Calculated properties

Q: What does r2SCAN-L give for the Ti2Pd5(001) surface (C2/c) (10.6 Å film)?
A: The WF is 4.03 eV.

Task: estimate the GGA-PBEsol result for La2Sb4O8BrCl (I4/mmm).
Answer: LaSb2O4Cl–LaSb2O4Br mixing energy (P4/mmm endmembers as reference) 1.491 meV/atom

Task: estimate the LDA result for Y6As2SbBi3 (P-1).
Answer: average DOS within approximately ±0.4 eV of the Fermi level 0.188 states/eV per atom

Q: What does GGA-PBEsol give for HfZr5Ru4 (P4/mmm)?
A: The elastic stiffness constant C33 is 251.6 GPa, the elastic stiffness constant C44 is 67.37 GPa and the Voigt-Reuss-Hill Poisson ratio ν_VRH is 0.305.

Q: What does r²SCAN give for the MgZn2Al2(100) surface (I4/mmm) (9.7 Å film)?
A: The γ_surf is 1.09 J/m^2.

Task: estimate the HSE result for a Bi substitutional on Ge in Ta4AlGe (I422) (1 in 4).
Answer: average DOS within approximately ±0.4 eV of the Fermi level 0.457 states/eV per atom

Task: estimate the HSE result for the VNbO4(010) surface (C2/c) (10.0 Å film).
Answer: net magnetization 0.33 μB per atom

Q: What does r²SCAN give for BaRh2GeP (I4mm)?
A: The V/N is 20.8 A^3/atom.